Calculated properties

Formula & Space group & Case & Method & Remark & avg. in-plane stress (+ = tension) [GPa] \\
\hline
tetragonal Ca$_2$CuO$_2$Cl$_2$ & I4/mmm, tetragonal & +1% biaxial strain in the (001) plane & DFT (LDA) & doubtful & 2.324 \\
tetragonal BaSr$_2$Nb$_3$O$_9$ & P4/mmm, tetragonal & -2.25% biaxial strain in the (001) plane & DFT-PBEsol & - & -10.12 \\
cubic WS$_3$ & Pm$\bar{3}$m, cubic & +3% biaxial strain in the (001) plane & DFT-r2SCAN & - & 6.128 \\
FePt3Ni2 & Pmmm & +1% biaxial strain in the (001) plane & DFT-PBE & - & 3.720 \\
monoclinic In$_2$SeS & Pm, monoclinic & +1.2% biaxial strain in the (001) plane & CHGNet 0.3.0+D3(BJ) (machine-learned potential) & - & 0.499 \\
Ti2SnO6 & C2 & +2% biaxial strain in the (001) plane & rigid-ion Morse (force field) & doubtful & 1.220 \\
rhombohedral AlIn$_3$O$_6$ & R3, rhombohedral & -2.4% biaxial strain in the (11-20) plane, other dimensions held & DFT-PBE & - & -9.674 \\
cubic BaPbLaPO$_6$ & F$\bar{4}$3m, cubic & +3% biaxial strain in the (001) plane, other dimensions held & DFT-PBEsol & - & 9.259 \\
trigonal Ge$_2$SbGaTe$_5$ & P3m1, trigonal & -0.8% biaxial strain in the (0001) plane & rev-vdW-DF2 & - & -0.559 \\
rhombohedral Na$_5$Cl$_4$Br & R$\bar{3}$m, rhombohedral & -2.25% biaxial strain in the (0001) plane & optB88-vdW & - & -1.164 \\
orthorhombic Nb$_3$MoSe$_8$ & Pmm2, orthorhombic & +1.5% biaxial strain in the (010) plane & rev-vdW-DF2 & - & 2.504 \\
monoclinic CdSnO$_3$ & C2/m, monoclinic & +2% biaxial strain in the (001) plane & DFT (LDA) & - & 3.985 \\
monoclinic GeSi$_2$ & C2/m, monoclinic & +3% biaxial strain in the (001) plane & DFT-PBEsol & - & 4.787 \\
Cs2Ge2Br3I3 & Cm & -2.4% biaxial strain in the (001) plane & DFT-PBEsol & - & -1.124 \\
rhombohedral Cd$_2$AlIn$_3$O$_8$ & R$\bar{3}$m, rhombohedral & +3.6% biaxial strain in the (0001) plane, other dimensions held & DFT-PBE & - & 9.667 \\
HfVS4 & P-3m1 & -1.2% biaxial strain in the (0001) plane & rev-vdW-DF2 & - & -2.084 \\
AuIn2Sn2 & Aea2 & +1.5% biaxial strain in the (001) plane & DFT-PBEsol & - & 0.923 \\
rhombohedral InGa$_3$O$_6$ & R3, rhombohedral & +3% biaxial strain in the (0001) plane, other dimensions held & DFT (LDA) & - & 14.59 \\
tetragonal MoWO$_6$ & P4mm, tetragonal & -1.2% biaxial strain in the (110) plane & CHGNet 0.3.0 (machine-learned potential) & - & -4.718 \\
Au1 Ca1 La1 Si3 & Amm2, no. 38 & -1.5% equibiaxial strain in (001) & DFT-r2SCAN & - & -2.305 \\
rhombohedral Na$_2$BiSbO$_6$ & R3, rhombohedral & +2% biaxial strain in the (0001) plane, other dimensions held & DFT-PBE & - & 4.487 \\
tetragonal HfO$_2$ & - & -1% biaxial strain in the (110) plane & DFT-PBEsol & - & -4.873 \\
trigonal K$_3$B$_2$Nb$_3$O$_{12}$ & P31m, trigonal & +2.4% biaxial strain in the (0001) plane & DFT-PBEsol & - & 8.127 \\
orthorhombic SnWO$_5$ & Pmn2$_1$, orthorhombic & -4.5% biaxial strain in the (010) plane & DFT-r2SCAN & - & -21.96 \\